Compound; System; Theory; Remark; Result
non-crystalline Ga-Zn oxide of metal composition Ga:Zn = 1:1; "O atom (bonded to 2 Ga and 1 Zn; 3.66 Å from the defect) at interstitial H (charge +1; as a hydroxyl; nearest metals Ga at 2.4 Å, Ga at 2.5 Å, Zn at 2.8 Å, Zn at 2.8 Å and Ga at 3.0 Å)"; LAK on r²SCAN geometries; "such values missed their lab check; a learned potential made the glass"; electric quadrupole coupling constant C_Q of the O-17 nucleus 5.24 MHz
a-In–Ga–Zn–O with cation ratio In:Ga:Zn = 1:4:1; "O atom (bonded to 1 In and 3 Ga; to 3 Ga without the defect; 3.89 Å from the defect) at an O vacancy (charge +2; the missing O was bonded to 1 In, 1 Ga and 1 Zn; nearest metals Ga at 2.0 Å, Zn at 2.3 Å, In at 2.8 Å, Ga at 3.1 Å and Zn at 3.1 Å)"; r2SCAN; "such values missed their lab check; a learned potential made the glass; includes a lasting rearrangement of the glass; the sign means little, as η is near 1"; "electric quadrupole coupling constant C_Q of the O-17 nucleus -4.36 MHz; quadrupolar asymmetry 0.95"
amorphous Ga-Zn oxide (Ga:Zn = 1:5); O atom (bonded to 1 Ga and 2 Zn at 1.82 to 2.04 Å), defect-free, quenched sample 3; r²SCAN with semicore states; "such values missed their lab check; a learned potential made the glass; the sign means little, as η is near 1"; electric quadrupole coupling constant C_Q of the O-17 nucleus 4.67 MHz
non-crystalline In-Ga oxide of metal composition In:Ga = 1:2; O atom (bonded to 2 Ga at 1.77 to 1.78 Å), defect-free, quenched sample 6; LAK on r²SCAN geometries; "such values missed their lab check; a learned potential made the glass"; electric quadrupole coupling constant C_Q of the O-17 nucleus -6.27 MHz
amorphous In-Ga-Zn oxide (In:Ga:Zn = 3:1:1); "O atom (bonded to 2 In and 1 Ga; 3.48 Å from the defect) at interstitial H (charge -1; as a hydroxyl; nearest metals Ga at 2.4 Å, In at 2.5 Å, In at 2.6 Å, Ga at 2.9 Å and In at 3.1 Å)"; HSE06 on r²SCAN geometries; "such values missed their lab check; a learned potential made the glass; it may ionize in a larger cell; metals trap two of the electrons, and in HSE06 such forms are almost never as stable as charge +1; includes a lasting rearrangement of the glass"; electric quadrupole coupling constant C_Q of the O-17 nucleus 5.50 MHz
amorphous Ga2O3; "O atom (bonded to 3 Ga; 3.24 Å from the defect) at an O vacancy holding one H (charge +1; as H on metal; the missing O was bonded to 3 Ga; nearest metals Ga at 1.6 Å, Ga at 2.8 Å, Ga at 3.0 Å, Ga at 3.1 Å and Ga at 3.3 Å)"; r2SCAN; "such values missed their lab check; a learned potential made the glass"; "electric quadrupole coupling constant C_Q of the O-17 nucleus 7.02 MHz; quadrupolar asymmetry 0.14"
a-In–Ga–Zn–O with cation ratio In:Ga:Zn = 1:2:1; "O atom (neighbours Ga at 1.85 Å (which has 4 O), Ga at 1.87 Å (4 O), Zn at 1.92 Å (3 O); 2.66 Å from the defect) at an O vacancy holding one H (charge +1; as H on metal; the missing O was bonded to 2 In, 1 Ga and 1 Zn; nearest metals Zn at 2.0 Å, In at 2.2 Å, In at 2.3 Å, Ga at 2.5 Å and In at 3.3 Å)"; r2SCAN; "such values missed their lab check; a learned potential made the glass"; "electric quadrupole coupling constant C_Q of the O-17 nucleus 4.54 MHz; quadrupolar asymmetry 0.78"
non-crystalline In-Zn oxide of metal composition In:Zn = 2:1; "O atom (bonded to 4 In; 2.74 Å from the defect) at interstitial H (charge -1; as H on metal; nearest metals In at 1.9 Å, In at 2.0 Å, Zn at 2.9 Å, In at 3.1 Å and In at 3.1 Å)"; LAK on r²SCAN geometries; "such values missed their lab check; a learned potential made the glass; usually not the lowest form at this charge"; electric quadrupole coupling constant C_Q of the O-17 nucleus 1.67 MHz